Simulation summary

- HfB2O5 in P1, temperature: 300: Boltzmann equation in the hybrid HSE06 average κL at room temperature (HSE06, BTE) 20.96 W/m·K, smallest eigenvalue of the HSE06 κl tensor at room temperature 17.7 W/m·K, ratio of κL along the most conductive direction to that along the least conductive at room temperature (Boltzmann transport, HSE06) 1.35, HSE06-BTE average phonon linewidth normalized by frequency at room temperature 0.93 %, ratio of coherences' conductivity κC to total lattice thermal conductivity at room temperature (Boltzmann equation, HSE06) 0.81 %
- AgTe3(1 0 0) surface in Im-3m: r2SCAN+rVV10 electron work function 4.61 eV
- Cs2NaPt3RhTe6 in R-3m, temperature: 300, bands: hse06, carriers: holes, doping: 19: phonons at Γ and the response to a field (r2SCAN+rVV10) static dielectric constant εs (AMSET input) 12.8, effective polar phonon energy 12 meV
- ErCl3 in Fddd: r2SCAN+rVV10 average volume per atom 29.6 Å^3/atom